the gas-phase dissociation SnH2Ph⁺ → SnHPh⁺ + H was studied in ωB97M-V//ωB97X-D3(BJ) (remark: not checked against measurements), where its reaction energy for dissociation at 0 K equals 3.03 eV.
Within ωB97M-V//ωB97X-D3(BJ), the gas-phase dissociation GaCl2(OCH2CF3)⁺ → GaCl2⁺ + OCH2CF3 (remark: not checked against measurements) is found to have a reaction energy for dissociation at 0 K of 1.56 eV.
the gas-phase dissociation RuOCl2⁺ → RuCl2 + O⁺ was studied in ωB97M-V//ωB97X-D3(BJ) (remark: not checked against measurements), where its reaction energy for dissociation at 0 K equals 7.83 eV.
the gas-phase dissociation InMe(dmae)⁺ → InMe⁺ + dmae (dmae: 2-dimethylaminoethoxo) was studied in ωB97M-V//ωB97X-D3(BJ) (remark: not checked against measurements), where its reaction energy for dissociation at 0 K equals 4.33 eV.
the gas-phase dissociation NEt⁻ → CH3CHN⁻ + H (parent molecule: ethylnitrene) was studied in ωB97M-V//ωB97X-D3(BJ) (remark: not checked against measurements), where its reaction energy for dissociation at 0 K equals 0.92 eV.
the dissociation of NiH2⁻ into NiH and H⁻ in the gas phase was studied in ωB97M-V//ωB97X-D3(BJ) (remark: not checked against measurements), where its reaction energy for dissociation at 0 K equals 3.00 eV.
Within ωB97M-V//ωB97X-D3(BJ), the Mn(CO)2 + Cl⁺ dissociation channel of isolated MnCl(CO)2⁺ (remark: not checked against measurements) is found to have a reaction energy for dissociation at 0 K of 10.58 eV.
the gas-phase dissociation InCl2(StBu)⁻ → InCl2⁻ + StBu was studied in ωB97M-V//ωB97X-D3(BJ) (remark: not checked against measurements), where its reaction energy for dissociation at 0 K equals 1.57 eV.
Within ωB97M-V//ωB97X-D3(BJ), the gas-phase dissociation TiCl2(NEt2)⁻ → TiCl2 + NEt2⁻ (remark: not checked against measurements) is found to have a reaction energy for dissociation at 0 K of 4.00 eV.
Within ωB97M-V//ωB97X-D3(BJ), the gas-phase dissociation Nb(NtBu)H3⁻ → NbH3 + NtBu⁻ (remark: not checked against measurements; unsure, as CCSD(T) disagrees; a structure keeps a stray imaginary mode) is found to have a reaction energy for dissociation at 0 K of 6.60 eV.
the gas-phase dissociation V(NMe2)4⁻ → V(NMe2)3⁻ + NMe2 was studied in ωB97M-V//ωB97X-D3(BJ) (remark: not checked against measurements), where its reaction energy for dissociation at 0 K equals 2.96 eV.
the OH + O⁺ dissociation channel of isolated HO2⁺ (parent molecule: hydroperoxyl radical) was studied in ωB97M-V//ωB97X-D3(BJ) (remark: not checked against measurements; unsure, as CCSD(T) disagrees), where its reaction energy for dissociation at 0 K equals 5.43 eV.
Within ωB97M-V//ωB97X-D3(BJ), the gas-phase dissociation FeCl(CO)3⁺ → Fe(CO)3 + Cl⁺ (remark: not checked against measurements; far from the other functionals) is found to have a reaction energy for dissociation at 0 K of 9.24 eV.
Within ωB97M-V//ωB97X-D3(BJ), the gas-phase dissociation Me2SO⁺ → CH3SO⁺ + CH3 (parent molecule: dimethyl sulfoxide) (remark: not checked against measurements) is found to have a reaction energy for dissociation at 0 K of 2.47 eV.
Within ωB97M-V//ωB97X-D3(BJ), the breakup of free GaCl(NH2)2⁺ into the NH2⁺ fragment ion and its neutral partner GaCl(NH2) (remark: not checked against measurements) is found to have a reaction energy for dissociation at 0 K of 5.54 eV.
the gas-phase dissociation TiCl3Br⁺ → TiCl2Br⁺ + Cl was studied in ωB97M-V//ωB97X-D3(BJ) (remark: not checked against measurements), where its reaction energy for dissociation at 0 K equals 1.94 eV.